We ran HSE06 on a neutral vacant Al site (next to 4 P) in Al5NP4 (I-4, #82) (30-atom cell) and found that its mean outward displacement of first-shell atoms from the defect site is -0.087 Å and its maximum change in position of a host atom is 0.089 Å.

When a neutral Zn-on-Ru antisite in Hf2RuZn (P4/mmm, #123) (32-atom cell) is calculated with r2SCAN, the mean outward displacement of first-shell atoms from the defect site is 0.018 Å and the maximum change in position of a host atom is 0.018 Å.

We ran r2SCAN on a neutral vacant P site (site 4 of 4) in Ga2AlP2As (P1, #1) (24-atom cell) and found that its mean outward displacement of first-shell atoms from the defect site is -0.116 Å and its maximum change in position of a host atom is 0.446 Å.

When a neutral vacant Cr site in orthorhombic perovskite ScCrO3 (40-atom cell) is calculated with r2SCAN (remark: not the ground state), the mean outward displacement of first-shell atoms from the defect site is 0.136 Å and the maximum change in position of a host atom is 0.242 Å.

We ran r2SCAN on a neutral Pt vacancy (site 5 of 5) in Pt12AgZn3 (P4/mmm) (32-atom cell) and found that its mean outward displacement of first-shell atoms from the defect site is -0.046 Å and its maximum change in position of a host atom is 0.098 Å.

We ran r2SCAN+rVV10 on a neutral vacant Se site (site 1 of 2) in NbW3S4Se4 (P-6m2, #187) (36-atom cell) and found that its mean outward displacement of first-shell atoms from the defect site is -0.077 Å and its maximum change in position of a host atom is 0.090 Å.

When a neutral As-on-Al antisite (site 1 of 3) in GaAlAsSb (P1, #1) (36-atom cell) is calculated with r2SCAN, the mean outward displacement of first-shell atoms from the defect site is 0.131 Å and the maximum change in position of a host atom is 0.213 Å.

When a neutral S vacancy (site 4 of 8) in Hf2TiSnS8 (P3m1) (36-atom cell) is calculated with r2SCAN+D3(BJ), the mean outward displacement of first-shell atoms from the defect site is 0.373 Å and the maximum change in position of a host atom is 0.393 Å.

When a neutral C-on-Si antisite in Ta2CSi (P63/mmc) (32-atom cell) is calculated with r2SCAN, the mean outward displacement of first-shell atoms from the defect site is -0.141 Å and the maximum change in position of a host atom is 0.145 Å.

When a neutral vacant Ta site in ZrTaSi (P4/nmm, #129) (24-atom cell) is calculated with r2SCAN, the mean outward displacement of first-shell atoms from the defect site is -0.080 Å and the maximum change in position of a host atom is 0.190 Å.

We ran PBEsol on a neutral vacant Al site (site 1 of 2) in In3AlAs4 (Pm, #6) (32-atom cell) and found that its mean outward displacement of first-shell atoms from the defect site is -0.186 Å and its maximum change in position of a host atom is 0.433 Å.

When a neutral vacant Pt site (next to 1 Pt and 4 Sb) in BaPt2Sb2 (C2/m, #12) (40-atom cell) is calculated with r2SCAN, the mean outward displacement of first-shell atoms from the defect site is 0.073 Å and the maximum change in position of a host atom is 0.256 Å.

When a neutral vacant Sr site in Sr3Ir4Sn4 (I-42m, #121) (33-atom cell) is calculated with r2SCAN, the mean outward displacement of first-shell atoms from the defect site is -0.073 Å and the maximum change in position of a host atom is 0.223 Å.

We ran r2SCAN on a neutral O vacancy (next to 4 La) in La6IrO12 (R-3) (38-atom cell) and found that its mean outward displacement of first-shell atoms from the defect site is 0.184 Å and its maximum change in position of a host atom is 0.302 Å.

We ran r2SCAN on a neutral vacant P site (site 5 of 5) in Ga5AlNP5 (Pm, #6) (24-atom cell) and found that its mean outward displacement of first-shell atoms from the defect site is -0.123 Å and its maximum change in position of a host atom is 0.519 Å.

When a neutral vacant Si site in YCuSi (P4/nmm, #129) (24-atom cell) is calculated with r2SCAN, the mean outward displacement of first-shell atoms from the defect site is 0.034 Å and the maximum change in position of a host atom is 0.116 Å.